Calculated properties

Formula & Case & Functional & Remark & Polycrystalline bulk modulus in the Hill approximation [GPa] & Modulus of rigidity (Hill average) [GPa] \\
\hline
Sc-doped monoclinic Hf₀.₂₅Zr₀.₇₅O₂ (P21/c) with Sc on 6.25% of cation sites and charge-compensating vacancies on 1.56% of O sites & 0 GPa, Zr₂₃Hf₇Sc₂O₆₃ quasirandom supercell, single configuration & r²SCAN+rVV10 & not checked against measurements & 181 & 93 \\
Pca2₁ Hf₀.₅Zr₀.₅O₂ with 3.12% Ta on cation sites and 1.56% N on anion sites & 0 GPa, Zr₁₆Hf₁₅TaO₆₃N quasirandom supercell, single configuration & r²SCAN+rVV10 & not checked against measurements & 221 & 115 \\
In/Ta co-doped tetragonal ZrO₂ (P42/nmc) with 6.25% In and 6.25% Ta on the cation sites & 0 GPa, Zr₂₈In₂Ta₂O₆₄ quasirandom supercell, single configuration & r²SCAN+rVV10 & not checked against measurements & 194 & 66 \\
Pca2₁ ZrO₂ with 3.12% Y on cation sites and 1.56% F on anion sites & 0 GPa, Zr₃₁YO₆₃F quasirandom supercell, single configuration & DFT (LDA) & not checked against measurements & 223 & 108 \\
polar orthorhombic (Pca21) HfO2 with Nd on 18.8% of the cation sites and compensating vacancies on 4.69% of the O sites & stress-free, one quasi-random Hf26Nd6O61 cell & r²SCAN+rVV10 & not checked against measurements; the polar phase is strongly distorted & 207 & 92 \\
Dy-doped monoclinic HfO₂ (P21/c) with Dy on 12.5% of cation sites and charge-compensating vacancies on 3.12% of O sites & 0 GPa, Hf₂₈Dy₄O₆₂ quasirandom supercell, single configuration & r²SCAN+rVV10 & not checked against measurements & 191 & 93 \\
polar o-ZrO₂ (Pca2_1) with a cation sublattice that is 12.5% Mo and 6.25% vacant, the vacancies compensating the Mo & 0 GPa, Zr₂₆Mo₄O₆₄ quasirandom supercell, single configuration & hybrid DFT (HSE06) & not checked against measurements; the polar phase is strongly distorted; uncertain, as one strain is very soft & 140 & 61 \\
Ga-doped monoclinic ZrO₂ (P21/c) with Ga on 6.25% of cation sites and charge-compensating vacancies on 1.56% of O sites & 0 GPa, Zr₃₀Ga₂O₆₃ quasirandom supercell, single configuration & r²SCAN+rVV10 & not checked against measurements & 181 & 83 \\
polar orthorhombic HfO₂ containing Sn on 6.25% of cation sites and uncompensated V_O on 1.56% of O sites & 0 GPa, Hf₃₀Sn₂O₆₃ quasirandom supercell, single configuration & DFT-PBEsol & not checked against measurements & 200 & 105 \\
Hf₀.₅Zr₀.₅O₂ (polar orthorhombic Pca2₁) doped with In on 12.5% of the cation sublattice and charge-balanced by vacancies on 3.12% of O sites & 0 GPa, Hf₁₄Zr₁₄In₄O₆₂ quasirandom supercell, single configuration & DFT (r2SCAN) & not checked against measurements & 195 & 85 \\
ZrO₂ in the polar orthorhombic Pca2_1 structure with Al replacing 6.25% and Gd replacing 6.25% of the cations, charge-balanced by vacancies on 3.12% of the O sites & 0 GPa, Zr₂₈Al₂Gd₂O₆₂ quasirandom supercell, single configuration & DFT (LDA) & not checked against measurements; a more distorted form of the stress-free polar phase is lower & 199 & 85 \\
t-ZrO₂ (space group P42/nmc) co-doped with 3.12% Y and 3.12% Sc on cation sites plus 1.56% compensating V_O per O site & 0 GPa, Zr₃₀YScO₆₃ quasirandom supercell, single configuration & r²SCAN+rVV10 & not checked against measurements & 189 & 73 \\
polar orthorhombic (Pca21) Hf0.5Zr0.5O2 with Ge on 6.25% of the cation sites and uncompensated vacancies on 3.12% of the O sites & stress-free, one quasi-random Hf15Zr15Ge2O62 cell & DFT-PBEsol & not checked against measurements & 180 & 94 \\
polar orthorhombic (Pca21) HfO2 with Al on 12.5% of the cation sites and Nb on 12.5% of the cation sites & stress-free, one quasi-random Hf24Al4Nb4O64 cell & r²SCAN+rVV10 & not checked against measurements; uncertain, as one strain is very soft & 141 & 82 \\
tetragonal (P42/nmc) Hf0.5Zr0.5O2 with Gd on 12.5% of the cation sites and Nb on 12.5% of the cation sites & stress-free, one quasi-random Hf12Zr12Gd4Nb4O64 cell & r²SCAN+rVV10 & not checked against measurements & 198 & 59 \\
t-Hf₀.₅Zr₀.₅O₂:Er (P42/nmc) with 6.25% Er on the cation sublattice and 1.56% charge-compensating V_O on the O sublattice & 0 GPa, Hf₁₅Zr₁₅Er₂O₆₃ quasirandom supercell, single configuration & r²SCAN+rVV10 & not checked against measurements & 200 & 72 \\
Pca2₁ HfO₂ with In on 6.25% and Ta on 6.25% of the cation sites & 0 GPa, Hf₂₈In₂Ta₂O₆₄ quasirandom supercell, single configuration & DFT (r2SCAN) & not checked against measurements & 212 & 113 \\
Pca2₁ HfO₂ with Si on 3.12% and Ti on 3.12% of the cation sites & 0 GPa, Hf₃₀SiTiO₆₄ quasirandom supercell, single configuration & DFT (LDA) & not checked against measurements & 211 & 107 \\
Pca2₁ ZrO₂ with Al on 9.38% and V on 9.38% of the cation sites & 0 GPa, Zr₂₆Al₃V₃O₆₄ quasirandom supercell, single configuration & DFT (r2SCAN) & not checked against measurements; the polar phase is strongly distorted; uncertain, as one strain is very soft & 113 & 45 \\
polar orthorhombic (Pca21) HfO2 with Ce on 18.8% of the cation sites & stress-free, one quasi-random Hf26Ce6O64 cell & hybrid DFT (HSE06) & not checked against measurements & 211 & 101 \\
Pca2₁ HfO₂ with Al on 3.12% and Ta on 3.12% of the cation sites & 0 GPa, Hf₃₀AlTaO₆₄ quasirandom supercell, single configuration & hybrid DFT (HSE06) & not checked against measurements & 208 & 113 \\
HfO₂ (polar orthorhombic Pca2₁) doped with Sc on 6.25% of the cation sublattice and charge-balanced by vacancies on 1.56% of O sites & 0 GPa, Hf₃₀Sc₂O₆₃ quasirandom supercell, single configuration & r²SCAN+rVV10 & not checked against measurements & 224 & 114 \\
monoclinic (P21/c) Hf0.5Zr0.5O2 with Lu on 3.12% of the cation sites and Ta on 3.12% of the cation sites & stress-free, one quasi-random Hf15Zr15LuTaO64 cell & r²SCAN+rVV10 & not checked against measurements & 178 & 98 \\
ZrO₂ in the polar orthorhombic Pca2_1 structure with La replacing 12.5% and Ti replacing 6.25% of the cations, charge-balanced by vacancies on 3.12% of the O sites & 0 GPa, Zr₂₆La₄Ti₂O₆₂ quasirandom supercell, single configuration & r²SCAN+rVV10 & not checked against measurements; the polar phase is strongly distorted & 185 & 69 \\
monoclinic (P21/c) ZrO2 with Lu on 3.12% of the cation sites and Ta on 3.12% of the cation sites & stress-free, one quasi-random Zr30LuTaO64 cell & r²SCAN+rVV10 & not checked against measurements & 167 & 93 \\
polar o-ZrO₂ (Pca2_1) with a cation sublattice that is 12.5% Ta and 3.12% vacant, the vacancies compensating the Ta & 0 GPa, Zr₂₇Ta₄O₆₄ quasirandom supercell, single configuration & hybrid DFT (HSE06) & not checked against measurements & 189 & 99 \\
ZrO₂ (polar orthorhombic Pca2₁) doped with Fe on 6.25% of the cation sublattice and charge-balanced by vacancies on 1.56% of O sites & 0 GPa, Zr₃₀Fe₂O₆₃ quasirandom supercell, single configuration & hybrid DFT (HSE06) & not checked against measurements & 198 & 95 \\
polar orthorhombic (Pca21) ZrO2 with Se on 1.56% of the anion sites & stress-free, Zr32O63Se cell & DFT (LDA) & not checked against measurements & 217 & 104 \\
monoclinic (P21/c) HfO2 with Y on 9.38% of the cation sites and P on 9.38% of the cation sites & stress-free, one quasi-random Hf26Y3P3O64 cell & r²SCAN+rVV10 & not checked against measurements & 162 & 76 \\
Pca2₁ HfO₂ with 25% Ce on the cation sites & 0 GPa, Hf₂₄Ce₈O₆₄ quasirandom supercell, single configuration & DFT (LDA) & not checked against measurements & 232 & 97 \\
Hf₀.₅Zr₀.₅O₂ (polar orthorhombic Pca2₁) doped with Y on 18.8% of the cation sublattice and charge-balanced by vacancies on 4.69% of O sites & 0 GPa, Hf₁₃Zr₁₃Y₆O₆₁ quasirandom supercell, single configuration & r²SCAN+rVV10 & not checked against measurements; the polar phase is strongly distorted; a more distorted form of the stress-free polar phase is lower & 204 & 90 \\
Al/V co-doped tetragonal ZrO₂ (P42/nmc) with 6.25% Al and 6.25% V on the cation sites & 0 GPa, Zr₂₈Al₂V₂O₆₄ quasirandom supercell, single configuration & r²SCAN+rVV10 & not checked against measurements; the tetragonal cell is distorted, and is tetragonal only on average & 198 & 65 \\